Within PBEsol ΔSCF on r²SCAN+rVV10 geometries, a C atom (in C4F6; bonded to F and 2 C, and to Si of the surface) of reacted hexafluorobutadiene (inserted into a surface Si-O bond) on dried amorphous SiO2 surface with strained, exposed Si and a free OH density of 1.4 nm⁻² (coverage 0.69 per nm²) (remark: its lab check passed, but had no case like this; one small patch, and a learned potential made the glass; the surface is metastable, as it has a lower form; other products may be lower) is found to have a C 1s BE (vs. E_vac of the adsorbate-free surface, one-point calibration to experiment) of 293.29 eV.